{"formula": "BaLa2Ta2N6", "sg": "I4/mmm", "xc": "r2SCAN meta-GGA", "K0 [GPa]": 135}
{"formula": "Cd2Si2Sb3P", "sg": "C2", "xc": "HSE06 hybrid DFT", "net magnetization [μB per atom]": 0.00}
{"formula": "CuAs2O6", "sg": "C2/m", "xc": "r2SCAN+U+rVV10", "energetic preference for ferromagnetism over the lowest-lying alternative ordering [meV per magnetic atom]": -8.4}
{"formula": "Th2CN(10-17) surface", "sg": "R-3m", "xc": "r2SCAN meta-GGA", "surface energy [J/m^2]": 1.17}
{"formula": "Bi3ScO6", "sg": "R-3", "case": "(10-10) surface", "xc": "r2SCAN meta-GGA", "surface energy [J/m^2]": 0.41}
{"formula": "Zr2ZnIn3(151) surface", "sg": "Cmmm", "xc": "r2SCAN meta-GGA", "surface energy [J/m^2]": 1.29}
{"formula": "NaSbI4", "sg": "C2/m", "xc": "r2SCAN+rVV10", "density ρ [g/cm3]": 4.67, "decomposition energy ΔEd (compound minus competing phases) [meV per atom]": 24, "cohesive energy [eV/atom]": 2.33}
{"formula": "Rb2WS4(210) surface", "sg": "Pnma", "xc": "r2SCAN+rVV10", "surface energy [J/m^2]": 0.26}
{"formula": "AlB", "sg": "R3m", "xc": "the RPA on formation and cohesion (on r2SCAN's orbitals)", "RPA cohesive energy [eV/atom]": 4.37, "RPA-calculated E_form [eV/atom]": 0.04}
{"formula": "MnSc2O4(100) surface", "sg": "Fd-3m", "xc": "r2SCAN meta-GGA", "surface energy [J/m^2]": 1.29}
{"formula": "FeWO4Cl", "sg": "P4/nmm", "xc": "r2SCAN+U+rVV10", "largest atomic magnetic moment [μB]": 3.94, "μ_0M_s [T]": 0.00, "energetic preference for ferromagnetism over the lowest-lying alternative ordering [meV per magnetic atom]": -32}
{"formula": "K3CoCl5", "sg": "Pnma", "xc": "r2SCAN+U+rVV10", "largest atomic magnetic moment [μB]": 2.56, "μ_0M_s [T]": 0.00, "energetic preference for ferromagnetism over the lowest-lying alternative ordering [meV per magnetic atom]": -1}